First-principles data

formula; symmetry; system; functional; remark; result
sinoite (disilicon dinitride oxide); -; H interstitial defect, N↑ − N↓ equivalent to 0 μB at q = +1 and 1 μB at q = 0; r²SCAN; "a lower electronic state was found; one charge is never the lowest (negative U); such values missed their lab check"; relaxation energy in charge state +1, from the equilibrium geometry of charge state 0 4.36 eV
HZO (HfZrO4); Pc, no. 7; Pt on the Hf site, N↑ − N↓ equivalent to 1 μB at q = -3 and 0 μB at q = -4; r²SCAN; "it has rearranged away from the named sites; one charge is never the lowest (negative U); such values missed their lab check"; "relaxation energy in charge state -3, from the equilibrium geometry of charge state -4 1.35 eV; relaxation energy in charge state -4, from the equilibrium geometry of charge state -3 1.42 eV"
alpha-quartz silica; P3_221, no. 154; Pt interstitial defect, N↑ − N↓ equivalent to 1 μB at q = +1 and 0 μB at q = 0; r²SCAN; such values missed their lab check; "relaxation energy in charge state +1, from the equilibrium geometry of charge state 0 1.61 eV; mean number of phonons emitted (Huang–Rhys factor) on relaxing in charge state +1 from the charge 0 geometry 82; energy of the effective phonon mode at charge +1, 1D configuration coordinate for the +1/0 transition 16 meV; relaxation energy in charge state 0, from the equilibrium geometry of charge state +1 1.64 eV; mean number of phonons emitted (Huang–Rhys factor) on relaxing in charge state 0 from the charge +1 geometry 76; energy of the effective phonon mode at charge 0, 1D configuration coordinate for the +1/0 transition 18 meV"
monoclinic zirconia; -; Zr monovacancy, total magnetic moment 0 μB for q = -2 and 1 μB for q = -3, metastable configuration at q = -2; HISS; "one charge is never the lowest (negative U); a lower electronic state was found; such values missed their lab check"; relaxation energy in charge state -2, from the equilibrium geometry of charge state -3 3.23 eV
c-silicon; -; Pt at a substitutional site next to Ga at a substitutional site, N↑ − N↓ equivalent to 1 μB at q = 0 and 0 μB at q = -1; DD-r2SCAN; "the spin is unsure; such values missed their lab check"; "relaxation energy in charge state 0, from the equilibrium geometry of charge state -1 0.17 eV; mean number of phonons emitted (Huang–Rhys factor) on relaxing in charge state 0 from the charge -1 geometry 12; energy of the effective phonon mode at charge 0, 1D configuration coordinate for the 0/-1 transition 14 meV; relaxation energy in charge state -1, from the equilibrium geometry of charge state 0 0.17 eV; mean number of phonons emitted (Huang–Rhys factor) on relaxing in charge state -1 from the charge 0 geometry 12; energy of the effective phonon mode at charge -1, 1D configuration coordinate for the 0/-1 transition 14 meV"
diamond-cubic germanium; -; monovacancy next to Sb at a substitutional site, N↑ − N↓ equivalent to 1 μB at q = -2 and 0 μB at q = -3; HISS; such values missed their lab check; "relaxation energy in charge state -2, from the equilibrium geometry of charge state -3 0.09 eV; mean number of phonons emitted (Huang–Rhys factor) on relaxing in charge state -2 from the charge -3 geometry 7.9; energy of the effective phonon mode at charge -2, 1D configuration coordinate for the -2/-3 transition 11 meV; relaxation energy in charge state -3, from the equilibrium geometry of charge state -2 0.12 eV; mean number of phonons emitted (Huang–Rhys factor) on relaxing in charge state -3 from the charge -2 geometry 9.9; energy of the effective phonon mode at charge -3, 1D configuration coordinate for the -2/-3 transition 12 meV"
β-silicon nitride; P6_3/m, no. 176; B on the Si site, N↑ − N↓ equivalent to 1 μB at q = 0 and 0 μB at q = -1; r²SCAN; "from an extrapolated curve; such values missed their lab check"; "relaxation energy in charge state 0, from the equilibrium geometry of charge state -1 0.58 eV; mean number of phonons emitted (Huang–Rhys factor) on relaxing in charge state 0 from the charge -1 geometry 9.5"
alpha-Al2O3; R-3c; Hf on Al's site, net spin 0 μB at charge -1 and 1 μB at charge -2; r²SCAN; "one charge would lose its carrier to a band; such values missed their lab check"; "relaxation energy in charge state -1, from the equilibrium geometry of charge state -2 1.49 eV; mean number of phonons emitted (Huang–Rhys factor) on relaxing in charge state -1 from the charge -2 geometry 31; energy of the effective phonon mode at charge -1, 1D configuration coordinate for the -1/-2 transition 41 meV; energy of the effective phonon mode at charge -2, 1D configuration coordinate for the -1/-2 transition 36 meV; 0 K emission peak width (FWHM) for capture of a VBM hole by the -2 charge state 0.68 eV"